Calculated properties

r2SCAN+SOC gives a neutral vacant tantalum site (site 4 of 4) in Ta7VC8 (space group P-1) (32-atom supercell, elemental reference states) (remark: doubtful: it includes the strain energy of another functional's geometry) a formation energy E_f of 4.4 eV.
PET-OMAD-S (machine-learned potential) predicts that a neutral vacant aluminum site (next to 8 Al and 5 Cu) in AgCu2Al5 (space group Cm) (24-atom supercell, elemental reference states) has a formation energy E_f of 1.0 eV.
HSE06 gives neutral antisite zirconium on the scandium sublattice in Sc2Hf2Zr (space group R-3m) (35-atom supercell, elemental reference states) (remark: doubtful: it includes the strain energy of another functional's geometry) a formation energy E_f of -0.1 eV.
HSE06 predicts that a neutral vacant lanthanum site in MgLa2CoC (space group P4/mmm) (30-atom supercell, elemental reference states) (remark: doubtful: it includes the strain energy of another functional's geometry) has a formation energy E_f of 1.4 eV.
r²SCAN predicts that a neutral vacant gallium site (5-fold site) in La2Rh4ZnGa3 (space group P-4m2) (30-atom supercell, elemental reference states) has a formation energy E_f of 2.5 eV.
r2SCAN+rVV10 predicts that a neutral Te-on-S antisite (site 3 of 3) in Mo2V2S3Te5 (space group P3m1) (36-atom cell, from the pure elements) (remark: doubtful: it includes the strain energy of another functional's geometry) has a formation energy E_f of 0.7 eV.
optPBE-vdW predicts that a neutral Cu vacancy in Hf2CuAs4 (space group P-4m2) (28-atom cell, from the pure elements) (remark: doubtful: it includes the strain energy of another functional's geometry) has a formation energy E_f of 0.2 eV.
HSE06 predicts that a neutral Al vacancy in YbCuAl2 (space group C2/m) (36-atom cell, from the pure elements) (remark: doubtful: it includes the strain energy of another functional's geometry) has a formation energy E_f of 1.4 eV.
rev-vdW-DF2 predicts that a neutral vacant yttrium site (next to 3 Se and 3 Te) in Y8SbTe4Se3 (space group R-3m) (32-atom supercell, elemental reference states) (remark: doubtful: it includes the strain energy of another functional's geometry) has a formation energy E_f of 1.1 eV.
mBEEF predicts that neutral antisite arsenic on the phosphorus sublattice in Y8As4P3S (space group R-3m) (32-atom supercell, elemental reference states) (remark: doubtful: it includes the strain energy of another functional's geometry) has a formation energy E_f of 0.2 eV.
HSE06 gives a neutral vacant rhodium site in Fe4Rh4Ni5 (space group P-1) (26-atom supercell, elemental reference states) (remark: doubtful: it includes the strain energy of another functional's geometry) a formation energy E_f of 1.8 eV.
SOGGA gives a neutral vacant antimony site (site 8 of 8) in InGa3Sb4 (space group R3m) (48-atom supercell, elemental reference states) (remark: doubtful: it includes the strain energy of another functional's geometry) a formation energy E_f of 2.7 eV.
PET-OMat-S (machine-learned potential) predicts that neutral antisite copper on the niobium sublattice in Nb2Co3Cu (space group R-3m) (24-atom supercell, elemental reference states) has a formation energy E_f of 0.5 eV.
LDA predicts that a neutral Ru interstitial in Ru3Pd2Ni3Ge8 (space group Pm) (32-atom cell, from the pure elements) (remark: doubtful: it includes the strain energy of another functional's geometry) has a formation energy E_f of 2.2 eV.
PBEsol predicts that a neutral N vacancy (site 5 of 6) in HfTi4NbN6 (space group P3m1) (48-atom cell, from the pure elements) has a formation energy E_f of 2.2 eV.
r²SCAN gives a neutral vacant platinum site (next to 10 Cu and 2 Pt) in Pt3Cu7 (space group P-1) (Pt-rich limit, 30-atom supercell) a formation energy E_f of 1.6 eV.
r²SCAN gives a neutral Pd vacancy in BaPdP (space group P-6m2) (24-atom cell, from the pure elements) a formation energy E_f of 1.2 eV.
HSE06 gives a neutral vacant selenium site in Fr4TiSe4 (space group I-42m) (36-atom supercell, elemental reference states) (remark: doubtful: it includes the strain energy of another functional's geometry) a formation energy E_f of 3.7 eV.
PBEsol gives a neutral Br vacancy in Ba2F2BrI (space group P4mm) (24-atom cell, from the pure elements) a formation energy E_f of 4.2 eV.
LDA predicts that a neutral vacant palladium site in BaPd2Ge (space group P63/mmc) (32-atom supercell, elemental reference states) (remark: doubtful: it includes the strain energy of another functional's geometry) has a formation energy E_f of 1.1 eV.
PBEsol gives a neutral Mo-on-Pt antisite in Mo2CrPtN (space group P4/mmm) (30-atom cell, from the pure elements) a formation energy E_f of 0.9 eV.
PBEsol predicts that a neutral vacant ruthenium site in RuRh2Pt6 (space group C2/m) (36-atom supercell, elemental reference states) has a formation energy E_f of 0.7 eV.
r2SCAN+D3(BJ)-ATM predicts that a neutral potassium self-interstitial in KNa2BiBr6 (space group R3) (30-atom supercell, elemental reference states) has a formation energy E_f of -1.0 eV.
PET-OMat-S (machine-learned potential) gives neutral antisite aluminum on the magnesium sublattice (next to 2 Cu and 10 Mg) in Mg14CuAl (space group P-6m2) (48-atom supercell, elemental reference states) a formation energy E_f of 0.0 eV.